Computed values

211 MAX phase Ti₂AlC by r2SCAN+SOC -> volume 13.9 Å³ per atom
ScZnGaGe in Pmmm by HSE06 (remark: doubtful: it includes the strain energy of another functional's geometry) -> ΔHf -0.46 eV atom⁻¹
Au₂GeTe₃ in Imm2 by HSE06 -> density of states within about 0.2 eV of the Fermi energy 0.142 states/eV per atom
RbCeS₂ in R3̄m, ε = +2.4% along [11̄00], all other strain components zero by PBEsol (remark: without LO-TO splitting) -> top zone-centre optical mode 236 cm⁻¹